Q: What does HSE06 give for Ti4Al3 [P6/mmm, #191] (+1.5% shear strain between [1-100] and [0001])?
A: The lowest optical phonon at the zone centre (negative if imaginary) is 154.3 cm⁻¹.

Task: estimate the r2SCAN result for Cd4SSe2Te [R3m, #160] (+2% biaxial strain in the (10-10) plane).
Answer: lowest optical phonon at the zone centre (negative if imaginary) 24.81 cm⁻¹

Q: What does LDA give for GaAlBSb3 [Imm2]?
A: The lowest optical phonon at the zone centre (negative if imaginary) is 53.27 cm⁻¹.

Q: What does PBEsol give for Cd2Sn2As2BiSb [C2, #5] (+2.4% uniaxial strain along [100], other dimensions held)?
A: The lowest optical phonon at the zone centre (negative if imaginary) is 32.33 cm⁻¹.